Simulation summary

- V4Hf3O16 (space group C2, #5), spin polarization neglected: r²SCAN+U enthalpy of formation -2.89 eV per atom
- Hf11Zr4C8 (space group P3m1): DFT (r2SCAN) enthalpy of formation -0.77 eV per atom
- Cr3N2 (space group I4/mmm, #139): DFT (r2SCAN) shear modulus of elasticity 146 GPa, elastic modulus 347 GPa
- Ba2CuO3 (space group Immm): r²SCANh calculated bandgap energy 2.23 eV
- Bi6Ba5O18 (space group C2/c, #15): DFT (r2SCAN) lowest plasma energy E_p over electric-field directions 2.53 eV, median-to-maximum ratio of the plasma frequencies along the three principal axes 0.97, solar absorptance of a flat surface 56 %, visible light transmittance of a film 10 nm thick 87 %, −ε_1/ε_2 at 633 nm 0.00, R(633 nm) 2 %
- VTiSrTl5S8 (space group P2_12_12, #18), (001) surface plane: r²SCAN+rVV10 specific surface energy 0.31 J m⁻²
- TiMgLi2O4 (space group Pmn2_1, #31): hybrid DFT (HSE06) calculated bandgap energy 6.74 eV
- CdTlSbS3 (space group Pmn2_1, #31), temperature: 300: Boltzmann equation in PET-MAD, on a structure that the potential relaxed and DFT didn't coherence fraction κ_C/κ_L at 300 K (MLIP, BTE) 30.00 %, MLIP-BTE ratio of four-phonon to total scattering for heat-conducting modes at T = 300 K 14.7 %, phonon MFP at 50% of cumulative κ_L at 300 K from the Boltzmann transport equation with an MLIP 12.6 nm, lattice contribution to the a-axis thermal conductivity at 300 K (MLFF + BTE) 0.55 W/m·K, lattice contribution to the thermal conductivity along b at 300 K (Boltzmann transport, ML interatomic potential) 0.32 W/m·K, κ_L,c(300 K) from MLIP + phonon BTE 0.45 W/m·K
- CePbN (space group P4/nmm, #129): DFT (r2SCAN) bulk modulus B 61 GPa
- CsBa2Pd2Si15 (space group Imma), no spin: DFT (r2SCAN) volume 21.4 Å^3/atom
- Os3Al2Ge2Si (space group P-4n2), temperature: 300: Boltzmann equation in r²SCAN direction-averaged lattice contribution to the thermal conductivity at 300 K from Boltzmann transport theory at the r2SCAN level 2.48 W/m·K, smallest principal value of the lattice thermal conductivity tensor at 300 K from the Boltzmann transport equation with r²SCAN 2.01 W/m·K, κ_L,max/κ_L,min at 300 K (r2SCAN, BTE) 1.35, average phonon linewidth-to-frequency ratio at 300 K from the Boltzmann transport equation with r2SCAN 2.46 %, fraction of the phonon thermal conductivity carried by interband tunneling at 300 K (r2SCAN BTE) 14.85 %
- MgSi8C8 (space group P-6m2, #187), temperature: 300: Boltzmann equation in PET-MAD, on a structure that the potential relaxed and DFT didn't coherence fraction κ_C/κ_L at 300 K (MLIP, BTE) 0.45 %, MLIP-BTE ratio of four-phonon to total scattering for heat-conducting modes at T = 300 K 2.6 %, phonon MFP at 50% of cumulative κ_L at 300 K from the Boltzmann transport equation with an MLIP 71.4 nm, lattice contribution to the a-axis thermal conductivity at 300 K (MLFF + BTE) 117.88 W/m·K, lattice contribution to the thermal conductivity along b at 300 K (Boltzmann transport, ML interatomic potential) 117.88 W/m·K, κ_L,c(300 K) from MLIP + phonon BTE 30.99 W/m·K
- IrRhTaYSb2 (space group I2_12_12_1, #24): DFT (r2SCAN) ρ 10.53 g/cc, E_compound − E_competing phases 3 meV atom⁻¹, cohesive energy (E_coh) 5.85 eV per atom
- BeZnTe2 (space group P-4m2, #115): hybrid DFT (HSE06) calculated direct band gap 2.53 eV
- Te7Se2 (space group P2/c): hybrid DFT (HSE06) calculated bandgap energy 1.16 eV
- Au2Pd5O8 (space group P2_1/c, #14), (011) surface plane: DFT (r2SCAN) (remark: may be polar) specific surface energy 1.13 J m⁻²
- BaS2O6 (space group Pa-3): hybrid DFT (HSE06) highest Γ-point phonon frequency without LO–TO splitting (HSE06) 1292 cm^-1
- Mn2BPN4 (space group I-4): DFT (r2SCAN) largest local moment 3.78 Bohr magnetons, saturation magnetic polarisation J_s 0.00 T, energy of the lowest non-ferromagnetic order relative to the ferromagnetic state -394 meV per magnetic atom
- Zr2AsP (space group P6_3/mmc, #194): phonons alone in PBEsol, at 300 K electronic mean free path ℓ at T = 300 K 14.4 nm
- AgPdMg2 (space group Fm-3m, #225): DFT (r2SCAN) enthalpy of formation -0.46 eV per atom
- MoK2O2F4 (space group Cm, #8): r²SCAN+rVV10 bulk modulus B 37 GPa
- LaTiB2O6 (space group P2_1/m, #11), temperature: 300: r²SCAN+U 4-phonon to total scattering rate ratio τ_4ph⁻¹/τ_tot⁻¹ for heat-carrying modes (phonon BTE, r2SCAN+U, 300 K) 12.7 %, MFP above which phonons contribute half of κ_L at 300 K from the Boltzmann transport equation with r²SCAN+U 9.8 nm
- SnPt3O8 (space group Pm, #6): DFT (r2SCAN) shear modulus of elasticity 46 GPa, elastic modulus 117 GPa
- Tl3AsS3 (space group R3m, #160): r²SCAN+rVV10 magnetization M 0.00 μ_B/atom
- Ni4FeTa2 (space group C2/m, #12): DFT (r2SCAN) shear modulus of elasticity 86 GPa, elastic modulus 227 GPa
- inverse perovskite AlSc3N: anisotropic Eliashberg theory in r²SCAN anisotropic Eliashberg Tc with the r2SCAN functional (incl. SOC correction, if any) 0.0 K
- monoclinic InSe (space group C2/m): HSE06+D3 magnetization M 0.00 μ_B/atom
- Cu3SiH (space group Pm-3m), spin-orbit: if heavy: linear response in r²SCAN EPC constant λ (r2SCAN, SOC-corrected where applicable) 0.57
- CaPo (space group Fm-3m): r²SCAN+rVV10 volume 34.4 Å^3/atom
- Ta2ZrHfO9 (space group Pm, #6): hybrid DFT (HSE06) enthalpy of formation -3.25 eV per atom
- HfTe (space group P-6m2), (21-30) surface: DFT (r2SCAN) specific surface energy 0.79 J m⁻²
- TiZrO4 (space group I4_1/a, #88): r²SCAN+rVV10 volume 10.7 Å^3/atom